First-principles data

According to scattering in proportion to the density of states in r2SCAN with spin-orbit coupling, marcasite FeS2 (space group Pnnm) (temperature: 600, doping: 21) has an n-type Seebeck coefficient S (n = 10²¹ cm⁻³, T = 600 K, τ⁻¹ ∝ DOS) of -178 uV/K and a S (p-type, 10²¹ cm⁻³, 600 K, 1/τ ∝ DOS) of 77 uV/K. According to scattering in proportion to the density of states in r2SCAN, TiTl2Cl6 (space group Fm-3m) (temperature: 600, doping: 21) has an n-type Seebeck coefficient S (n = 10²¹ cm⁻³, T = 600 K, τ⁻¹ ∝ DOS) of -131 uV/K and a S (p-type, 10²¹ cm⁻³, 600 K, 1/τ ∝ DOS) of 66 uV/K. According to scattering in proportion to the density of states in r2SCAN with spin-orbit coupling, CsK2As (space group Fm-3m) (temperature: 600, doping: 21) has an n-type Seebeck coefficient S (n = 10²¹ cm⁻³, T = 600 K, τ⁻¹ ∝ DOS) of -24 uV/K and a S (p-type, 10²¹ cm⁻³, 600 K, 1/τ ∝ DOS) of 146 uV/K. According to scattering in proportion to the density of states in r2SCAN with spin-orbit coupling, HfNiS2 (space group P6_3mc) (temperature: 600, doping: 21) has an n-type Seebeck coefficient S (n = 10²¹ cm⁻³, T = 600 K, τ⁻¹ ∝ DOS) of -110 uV/K and a S (p-type, 10²¹ cm⁻³, 600 K, 1/τ ∝ DOS) of -20 uV/K. According to Boltzmann transport with scattering in proportion to the density of states (r2SCAN's bands fitted to HSE06's, with spin-orbit coupling), Ti3Se2S4 (space group C2/m) (temperature: 600, bands: hse06, doping: 21) has an n-type Seebeck coefficient S (n = 10²¹ cm⁻³, T = 600 K, τ⁻¹ ∝ DOS) of -79 uV/K and a S (p-type, 10²¹ cm⁻³, 600 K, 1/τ ∝ DOS) of -1 uV/K. At the Boltzmann transport with scattering in proportion to the density of states (r2SCAN's bands fitted to HSE06's, with spin-orbit coupling) level, Ba2TiSnO6 (space group Fm-3m) (temperature: 600, bands: hse06, doping: 21) shows an n-type Seebeck coefficient S (n = 10²¹ cm⁻³, T = 600 K, τ⁻¹ ∝ DOS) of -47 uV/K and a S (p-type, 10²¹ cm⁻³, 600 K, 1/τ ∝ DOS) of 181 uV/K. According to scattering in proportion to the density of states in r2SCAN with spin-orbit coupling, NbLiCl6 (space group R-3) (temperature: 600, doping: 21) has an n-type Seebeck coefficient S (n = 10²¹ cm⁻³, T = 600 K, τ⁻¹ ∝ DOS) of -115 uV/K and a S (p-type, 10²¹ cm⁻³, 600 K, 1/τ ∝ DOS) of 141 uV/K. At the scattering in proportion to the density of states in r2SCAN with spin-orbit coupling level, NbRbCl6 (space group F-43m) (temperature: 600, doping: 21) shows an n-type Seebeck coefficient S (n = 10²¹ cm⁻³, T = 600 K, τ⁻¹ ∝ DOS) of -170 uV/K and a S (p-type, 10²¹ cm⁻³, 600 K, 1/τ ∝ DOS) of 180 uV/K. According to scattering in proportion to the density of states in r2SCAN with spin-orbit coupling, K2CsSb (space group Fm-3m) (temperature: 600, doping: 21) has an n-type Seebeck coefficient S (n = 10²¹ cm⁻³, T = 600 K, τ⁻¹ ∝ DOS) of -26 uV/K and a S (p-type, 10²¹ cm⁻³, 600 K, 1/τ ∝ DOS) of 114 uV/K. At the scattering in proportion to the density of states in r2SCAN with spin-orbit coupling level, MgThH6 (space group R-3m) (temperature: 600, doping: 21) shows an n-type Seebeck coefficient S (n = 10²¹ cm⁻³, T = 600 K, τ⁻¹ ∝ DOS) of -76 uV/K and a S (p-type, 10²¹ cm⁻³, 600 K, 1/τ ∝ DOS) of 169 uV/K. According to scattering in proportion to the density of states in r2SCAN with spin-orbit coupling, ScSeCl (space group Pmmn) (temperature: 600, doping: 21) has an n-type Seebeck coefficient S (n = 10²¹ cm⁻³, T = 600 K, τ⁻¹ ∝ DOS) of -110 uV/K and a S (p-type, 10²¹ cm⁻³, 600 K, 1/τ ∝ DOS) of 4 uV/K. At the Boltzmann transport with scattering in proportion to the density of states (r2SCAN's bands fitted to HSE06's, with spin-orbit coupling) level, Pd3Tl2S4 (space group Fmmm) shows an n-type Seebeck coefficient S (n = 10²¹ cm⁻³, T = 600 K, τ⁻¹ ∝ DOS) of -45 uV/K and a S (p-type, 10²¹ cm⁻³, 600 K, 1/τ ∝ DOS) of 21 uV/K.